DFT results

Sr₃SnGe₂F₁₈ [Immm, No. 71] | PBEsol | formation energy referenced to the Fm3̄m phases of SrSnF₆ and SrGeF₆ 4.000 meV atom⁻¹